{"compound": "TaPt2", "space_group": "Immm", "system": "(013) surface", "method": "r²SCAN", "specific surface energy [J m⁻²]": 2.42}
{"compound": "Hf3O", "space_group": "R-3c", "system": "(10-11) surface", "method": "r²SCAN+rVV10", "specific surface energy [J m⁻²]": 2.51}